With HSE06, we obtain for K on Zn's site in MgZn3Se4 (P-43m) (an ordered alloy) (remark: this charge state isn't settled) a shortest K–Se separation, defect charge -1 of 2.92 Å and a displacement of K from the lattice site in charge state -1 of 0.33 Å.